DFT-r2SCAN gives SrCaMn4Ge4 (#65) a cell length a of 6.051 angstrom, a lattice constant b of 11.02 angstrom, a unit-cell parameter c of 6.050 angstrom, a density of 5.253 g/cm³ and a mean distance to the closest neighbouring atom of 2.712 angstrom.